LAK on r²SCAN geometries run on low-density a-InGaZnO4 model with ρ = 5.24 g·cm⁻³, In atom (bonded to 5 O; 3.31 Å from the defect) at an O vacancy with one H 2.5 Å away (charge -1; as H on metal; the missing O was bonded to 1 In and 2 Zn; the metals nearest to the vacant site are Zn at 1.2 Å, In at 1.9 Å, Zn at 2.8 Å, Ga at 3.1 Å and Ga at 3.4 Å) (remark: such values missed their lab check, which had only other elements; a learned potential made the glass; metals trap two of the electrons, and in HSE06 such forms are almost never as stable as charge +1) finished: ¹¹⁵In quadrupole coupling C_Q (eQV_zz/h) = 41 MHz
hybrid DFT (HSE06) run on O vacancy near the interface of HfO2/SiO2 on Si(001) (model 2), 2.6 Å into the amorphous SiO2 from interface 1, the upper (001) face of Si against SiO2, total charge 0, reaction: Si-Si + H2O → Si-OH + H-Si (remark: one path at one site in one model; may include a change elsewhere in the stack; not checked against measurements) finished: forward reaction barrier = 0.91 eV, reverse energy barrier = 3.38 eV, reaction energy, ΔE = -2.47 eV
RPBE//rev-vdW-DF2 run on SiHCl2/C6H6-covered tetragonal MoSi2(112) (Si-terminated, 1.8 C6H6/nm²), 1.65 nm² cell (remark: the same calculation in rev-vdW-DF2 missed its lab check on clean surfaces; an adsorbed state may be short-lived; the clean surface's cell may differ in width) finished: coverage-induced change in adsorption energy from the clean surface (positive if weaker) = 0.31 eV
binary-encounter-Bethe (BEB) theory on Hartree-Fock orbitals with an ωB97M-V threshold run on gaseous SeH(SMe), name: hydrido(methanethiolato)selenium (remark: this method missed its lab check) finished: σ_max (total electron-impact ionization) = 11.3 Å²
LAK on r²SCAN geometries run on amorphous Ga-Zn mixed oxide with a molar Ga-to-Zn ratio of 2:1, Ga atom (with a share of the trapped electrons; neighbours O at 1.90, 1.95 and 1.95 Å; nearest metal Ga at 2.50 Å; 1.09 Å from the defect) at an O vacancy with one H 3.0 Å away (charge -1; as H on metal; the missing O was bonded to 2 Ga and 2 Zn; the metals nearest to the vacant site are Ga at 1.1 Å, Ga at 1.7 Å, Zn at 2.5 Å, Ga at 3.2 Å and Zn at 3.4 Å) (remark: such values missed their lab check; a learned potential made the glass; metals trap two of the electrons; includes a lasting rearrangement of the glass) finished: ⁷¹Ga C_Q = -27.1 MHz, ηQ = 0.61
ωB97M-V/SMD//B3LYP-D4 run on HF2⁻ attack on the Ge-Ge bond of GeH-Ge in water, at a corner site of a ten-atom Ge cluster capped with H that models a Ge(111) surface, 3 further explicit waters, etchant at 1 mol/L, direct path with no adduct (remark: this method missed its lab check; rough, as its top isn't a saddle; ωB97M-V's barriers for Ge and SiGe are far above those from measured etch rates) finished: ΔG‡(25 °C, largest rise from reactants or any earlier minimum) = 148.3 kJ mol⁻¹, log10 k (Eyring, per bond, k in s⁻¹, 25 °C, 1 M etchant) = -13.2, log10 of the bimolecular Eyring rate constant per bond (L mol⁻¹ s⁻¹, 25 °C, dilute limit) = -13.2
r²SCAN+rVV10 run on a-Ta2O5 functionalized with OH at 4.7 groups/nm², surface O atom (bonded to 2 Ta, and to Ti of the adsorbate; 2.6 Å below the adsorbate-free surface's top heavy atom) beside the adsorbed product of the step O-Ti(OiPr)3* + H2O → O-Ti(OH)(OiPr)2* + iPrOH (earlier: Ti(OiPr)4 binds at O-H and loses OiPr as iPrOH), coverage 0.79 per nm² (remark: one small patch, and a learned potential made the glass; the surface is metastable, as it has a lower form; the product may have lower forms) finished: smallest bond length d(O–Ta) = 1.81 Å, d_max(O–Ta) = 2.24 Å, d(O–Ti_ads) = 2.27 Å
r²SCAN molecular dynamics run on Si0.5Ge0.5(100)-(2×1), with one H on each dimer atom, then modified (added O: 19.6 per nm²), recoil ejection of SiO from the surface, kick along the outward normal to the group SiO as a whole with ligands that it shared with its neighbours, which has 2 Si-O, 1 Si-Ge and 1 O-Si bonds to the surface and whose Si lies 4.75 Å below the highest atom, 1.22 nm² cell at 0 K (remark: not checked against measurements; may be off, as the trajectory didn't conserve energy well) finished: outward translational energy of desorbed SiO (estimated, 16.37 eV recoil) = 0.15 eV
r²SCAN+rVV10 run on clean GaP(001)-2×4 with mixed dimers, reaction Zn(C2H5)2(g) → ZnC2H5* + C2H5* (dissociative adsorption; ZnC2H5 goes to the P atom and C2H5 to the Ga atom) at the two atoms of one dimer (bare Ga and bare P), 2.36 nm² cell finished: Δμ (outward, per cell), adsorbed products minus pre-step surface = 0.22 e Å
HISS run on C dangling bond back-bonded to three Si atoms near the Al2O3/4H-SiC(0001) interface, 0.9 Å into the 4H-SiC from interface 2, the C face, (000-1), of 4H-SiC against Al2O3, total charge 0, reaction: C-H + H′2 → C-H′ + HH′ (remark: one path at one site in one model; more than one step, with one saddle converged; the same calculation in HSE06 missed its lab check) finished: forward reaction barrier = 1.72 eV, reverse energy barrier = 1.74 eV
PBEsol on r²SCAN+rVV10 geometries run on self-supporting (101)-cut sheet of tetragonal anatase (I41/amd) TiO2 made up of 6 layers of cations, 2×1 cell, bare, doped with 1 Zr for Ti per 39 Å² cell, dopants in the outermost cation layer (remark: the same calculation in r2SCAN+rVV10 missed its lab check) finished: segregation energy from the film's middle (negative if favorable) = -0.105 eV per Zr
PBE0-D3(BJ)/SMD//B3LYP-D4 run on H3O⁺-promoted hydrolysis of the Si–F bond of Si(OH)3-F in aqueous acid, 1 further explicit water, etchant at 1 mol/L, associative path (remark: this method missed its lab check; the change with temperature is unreliable; with so few waters the barrier may be far off) finished: log10 k (Eyring, per bond, k in s⁻¹, 80 °C, 1 M etchant) = -5.4, log10 k (Eyring, per bond, k in s⁻¹, 160 °C, 1 M etchant) = -3.4
RPBE run on Cu diffusion along the Σ3(112)[1-10] symmetric tilt GB in fcc Ir (remark: the same calculation in r2SCAN missed its lab check) finished: diffusion activation energy along [1-10], including any defect formation = 2.88 eV, diffusion activation energy along [11-1], including any defect formation = 2.93 eV
hybrid DFT (HSE06) run on Mo-site Fe next to a S-site O in an unsupported 2H-MoS2 monolayer (remark: not checked against measurements) finished: binding energy Eb (neutral pair from neutral constituents, > 0 is attractive) = 0.44 eV
r²SCAN + T-matrix and Boltzmann transport run on beta-trisilicon tetranitride, interstitial C, charge -2, no free-carrier scattering, 1e20 defects/cm³, averaged over directions (remark: this method missed its lab check on dopants that give free carriers; the defect's scattering is probably a little low; this method makes the pure crystal's conductivity far too high) finished: lattice thermal conductivity at 300 K with a boundary scattering length of 20 nm = 17.3 W/(m K), lattice thermal conductivity at 300 K with a boundary scattering length of 100 nm = 32.2 W/(m K), lattice thermal conductivity at 300 K with a boundary scattering length of 1000 nm = 52.5 W/(m K)
LAK on r²SCAN geometries run on amorphous Ga-Zn mixed oxide with a molar Ga-to-Zn ratio of 1:5, Zn atom (bonded to 4 O; to 5 O without the defect; 2.37 Å from the defect) at an O vacancy holding one H (charge -1; as H on metal; the missing O was bonded to 4 Zn; nearest metals Zn at 1.6 Å, Zn at 1.8 Å, Zn at 1.8 Å, Zn at 2.5 Å and Zn at 3.4 Å) (remark: such values missed their lab check; a learned potential made the glass; metals trap two of the electrons, and in HSE06 such forms are almost never as stable as charge +1; the sign means little, as η is near 1) finished: ⁶⁷Zn NMR quadrupolar coupling parameter C_Q = 20.1 MHz